Calculated properties

Q: What does r²SCAN+rVV10 give for a single Ge adatom on Ag(100)?
A: The shortest adatom–Ag bond length at the saddle point of the hop with the lowest activation energy is 2.45 angstrom, the adatom height at the transition state of the easiest hop, relative to the clean surface's outermost atom is 1.80 angstrom, the Bader charge at the saddle point of the lowest-barrier hop is 0.19 e and the Hirshfeld spin moment (absolute value) of the diffusing adatom at the top of the lowest hopping barrier is 0.00 μ_B.